r2SCAN meta-GGA predicts that β-Ga2O3 (C2/m) with 5.56% Cl occupancy of the O sublattice (N_Cl = 3.2×10²¹ cm⁻³) (periodic array of neutral dopants, site beside 3 Ga (1 of them tetrahedral), at the undoped r2SCAN lattice, no spin-orbit coupling) (remark: not checked against measurements) has a M_rms·V_cell for dopant scattering of electrons (q = 0.87 Å⁻¹, states 1.74 eV from E_c) of 25 eV Å³.
HSE06 on r2SCAN geometries predicts that InAs (F-43m) with a substitutional phosphorus concentration of 1.1×10²¹ cm⁻³ (6.25% of the arsenic sublattice) (ordered doping with neutral centers, lattice parameters constrained to undoped r2SCAN+rVV10 values, excluding spin-orbit coupling) (remark: not checked against measurements) has a M_rms·V_cell for dopant scattering of electrons (q = 1.03 Å⁻¹, states 1.19 eV from E_c) of 2 eV Å³.
r2SCAN meta-GGA predicts that β-Ga2O3 (C2/m) with W on 1.67% of the Ga sites (6.3×10²⁰ cm⁻³) (periodic array of neutral dopants, site beside 6 O, at the undoped r2SCAN lattice, site symmetry m, no spin-orbit coupling) (remark: not checked against measurements; dopant states pin the Fermi level, so the carrier count is an estimate) has a M_rms·V_cell for dopant scattering of electrons (q = 0.56 Å⁻¹, states 0.92 eV from E_c) of 21 eV Å³.
TASK on r2SCAN geometries gives β-Ga2O3 (C2/m) with W on 8.33% of the Ga sites (3.2×10²¹ cm⁻³) (periodic array of neutral dopants, site beside 6 O, at the undoped r2SCAN lattice, site symmetry m, no spin-orbit coupling) (remark: not checked against measurements) a M_rms·V_cell for dopant scattering of electrons (q = 0.87 Å⁻¹, states 1.74 eV from E_c) of 23 eV Å³.
r2SCAN meta-GGA gives InGaZnO4 (R3m) with Ge on 11.1% of the Ga sites (1.4×10²¹ cm⁻³) (crystal with Ga and Zn in separate layers, periodic array of neutral dopants, at the undoped r2SCAN lattice, no spin-orbit coupling) (remark: not checked against measurements) a M_rms·V_cell for dopant scattering of electrons (q = 0.73 Å⁻¹, states 1.51 eV from E_c) of 53 eV Å³.
LAK on r2SCAN geometries gives SiGe:N (F-43m, N_N = 8.7×10²⁰ cm⁻³, 3.7% of Si sites) (long-range-ordered alloy, regularly spaced neutral dopants, constrained to the pristine r2SCAN cell, no SO coupling) (remark: not checked against measurements) a M_rms·V_cell for dopant scattering of electrons (q = 1.07 Å⁻¹, states 0.12 eV from E_c) of 28 eV Å³.
TASK on r2SCAN geometries predicts that SnO2 (P42/mnm) heavily doped with Si to 1.7×10²¹ cm⁻³ (6.25% substitution of Sn) (neutral dopants on a regular lattice, r2SCAN cell of the dopant-free crystal, SOC off) (remark: not checked against measurements) has a M_rms·V_cell for dopant scattering of electrons (q = 0.82 Å⁻¹, states 1.90 eV from E_c) of 49 eV Å³.
LAK on r2SCAN geometries gives Si3Ge (P-4m2) with As on 2.08% of the Si sites (7.5×10²⁰ cm⁻³) (ordered alloy, periodic array of neutral dopants, site beside 2 Si and 2 Ge, at the undoped r2SCAN lattice, site symmetry mm2, no spin-orbit coupling) (remark: not checked against measurements; another form is close in energy, and other methods may prefer it) a M_rms·V_cell for dopant scattering of electrons (q = 0.57 Å⁻¹, states 0.21 eV from E_c) of 17 eV Å³.